Calculated properties

Q: What does r²SCAN give for an In atom (bonded to 6 O; 3.66 Å from the defect) at an O vacancy (charge 0; the missing O was bonded to 4 Zn; nearest metals Zn at 1.6 Å, Zn at 1.7 Å, Zn at 1.8 Å, Zn at 2.4 Å and Zn at 3.4 Å) in amorphous In-Zn mixed oxide with a molar In-to-Zn ratio of 1:2 (remark: not checked against measurements; a learned potential made the glass; with the core hole its sign may differ)?
A: The In 1s BE shift (initial state only) vs. mean In BE of the defect-free film is 0.00 eV and the ΔEB(In 1s, initial state) with respect to the same site in the defect-free cell is -0.05 eV.